Calculated properties

| crystal | space group | system | method | remark | result | measured |
|---|---|---|---|---|---|---|
| YSb4Te7 | P-3m1 | neutral Te vacancy (site 1 of 4), 36-atom cell | rVV10 | - | DOS near E_F (about ±0.4 eV) 0.369 states/eV per atom | - |
| TaTi₅C₅ | P-1, no. 2 | neutral Oᵢ, supercell size: 33 atoms | DFT (PBEsol) | - | DOS near E_F (about ±0.4 eV) 0.321 states/eV per atom | - |
| Pt₄ScMgSi₂ | Amm2, no. 38 | neutral Va_Si (9-fold site), supercell size: 24 atoms | hybrid DFT (HSE06) | - | DOS near E_F (about ±0.4 eV) 0.276 states/eV per atom | - |
| Zr₂Hf₃Se₆Te₄ | P3m1, no. 156 | - | optB88-vdW | - | DOS near E_F (about ±0.4 eV) 0.233 states/eV per atom | - |
| Hf₃Te₂ | I4/mmm, no. 139 | Re_Hf (10-fold site), 1 of 15 replaced | rVV10 | - | DOS near E_F (about ±0.4 eV) 0.487 states/eV per atom | - |
| Mg₉Ca₂Ba | C2/m, no. 12 | Cd_Mg (site 2 of 3), 1 of 27 replaced | DFT (PBEsol) | - | DOS near E_F (about ±0.4 eV) 0.640 states/eV per atom | - |
| Pd3Se4 | P-1 | - | DFT (r2SCAN) | - | DOS near E_F (about ±0.4 eV) 0.463 states/eV per atom | - |
| Y2AgGe2 | P4/mbm | neutral N interstitial, 30-atom cell | DFT (PBEsol) | - | DOS near E_F (about ±0.4 eV) 0.391 states/eV per atom | - |
| ZnNiFe₂N | P4/mmm, no. 123 | Mn_Ni, x_Mn = 25% | DFT-LDA | - | DOS near E_F (about ±0.4 eV) 0.804 states/eV per atom; spin polarization near the Fermi level -43.08 %; net spin magnetisation per cell 20.95 Bohr magnetons; highest spin moment of any atom 3.014 Bohr magnetons | - |
| L10 CuAu | P4/mmm, no. 123 | Ca_Cu, 1 of 16 replaced | hybrid DFT (HSE06) | - | DOS near E_F (about ±0.4 eV) 0.248 states/eV per atom | - |
| OsNiBa₂O₆ | Fm-3m, no. 225 | Y_Ba, 1 of 8 replaced | hybrid DFT (HSE06) | doubtful: the cells may be in different spin or electronic states, so their differences needn't come from the stated change | DOS near E_F (about ±0.4 eV) 0.095 states/eV per atom | - |
| Au₂Nb | P6/mmm, no. 191 | Pb_Au, 1 of 18 replaced | DFT (PBEsol) | - | DOS near E_F (about ±0.4 eV) 0.597 states/eV per atom | - |
| Mo₃NbSSe₇ | P3m1, no. 156 | neutral Cuᵢ, supercell size: 36 atoms | hybrid DFT (HSE06) | - | DOS near E_F (about ±0.4 eV) 0.195 states/eV per atom | - |
| Ni3Si | Pm-3m | Ti substituting for Si, 1 in 8 | TASK | - | DOS near E_F (about ±0.4 eV) 0.603 states/eV per atom | - |
| Zr₃CN₂ | P-6m2, no. 187 | - | optB86b-vdW | doubtful: the average over energy may be far from the value at the Fermi level itself, and can even change the other way | DOS near E_F (about ±0.4 eV) 0.266 states/eV per atom | - |
| L12 FePd3 | Pm-3m | - | optB86b-vdW | - | DOS near E_F (about ±0.4 eV) 1.093 states/eV per atom; spin polarization near the Fermi level -51.97 %; highest spin moment of any atom 3.240 Bohr magnetons | ordered moment = 2.73 μB (Cu3Au type, for Fe, 300 K, neutron diffraction and magnetization) |
| SnHf₄C₂Se | P-6m2, no. 187 | S_Se, 1 of 4 replaced | MS0 | - | DOS near E_F (about ±0.4 eV) 0.284 states/eV per atom | - |
| Al₃Zn₄AuSr₂ | P-4m2, no. 115 | neutral Va_Al (4-fold site), supercell size: 40 atoms | WC | - | DOS near E_F (about ±0.4 eV) 0.452 states/eV per atom | - |
| Sc₄PAsBi₂ | Imma, no. 74 | - | DFT-LDA | - | DOS near E_F (about ±0.4 eV) 0.264 states/eV per atom | - |
| Zn₂NbHf | P4/mmm, no. 123 | - | vdW-DF-C09 | - | DOS near E_F (about ±0.4 eV) 0.662 states/eV per atom | - |
| NiPdScSi₃ | C2/m, no. 12 | In_Pd, 1 of 8 replaced | HSEsol | - | DOS near E_F (about ±0.4 eV) 0.287 states/eV per atom | - |
| MoVSe4 | Pmma | neutral Se vacancy (next to 1 Mo and 2 V), 24-atom cell | TM | - | DOS near E_F (about ±0.4 eV) 0.502 states/eV per atom; spin polarization near the Fermi level -9.59 %; highest spin moment of any atom 0.674 Bohr magnetons | - |
| AuNi₄Sc | F-43m, no. 216 | - | SCAN | - | DOS near E_F (about ±0.4 eV) 0.957 states/eV per atom | - |
| Ni₂Co₂Fe₃Mn₃ | P4mm, no. 99 | - | DFT (r2SCAN) | - | DOS near E_F (about ±0.4 eV) 0.896 states/eV per atom; spin polarization near the Fermi level -16.06 %; highest spin moment of any atom 3.215 Bohr magnetons | - |